Calculated properties

Task: estimate the HISS result for Co2 Hf1 Si2 [Fmmm, No. 69].
Answer: atomic volume 13 Å³ per atom

Q: What does PET-OMAD-S (machine-learned potential) give for stannite Cu$_{2}$CdSnTe$_{4}$?
A: The atomic volume is 30 Å³ per atom.

Q: What does DFT (PBEsol) give for Cd1 S1 Se2 Zn2 [Cm, No. 8] (+3% axial strain in the [100] direction)?
A: The atomic volume is 23 Å³ per atom.

Task: estimate the GAM result for InSe [I4/mmm].
Answer: atomic volume 36 Å³ per atom

Q: What does r2SCAN meta-GGA give for Al3 Cu1 Ir1 W1 [P2/m, No. 10]?
A: The atomic volume is 17 Å³ per atom.

Task: estimate the DFT-LDA result for cadmium gallate [P$\bar{4}$2m, No. 111].
Answer: atomic volume 14 Å³ per atom

Task: estimate the DFT (PBEsol) result for Cu1 Mg2 Sr1 [R3m, No. 160].
Answer: atomic volume 26 Å³ per atom

Q: What does HISS+SOC give for N4 Ta1 Ti2 Zr1 [I4/mmm, No. 139]?
A: The atomic volume is 10 Å³ per atom.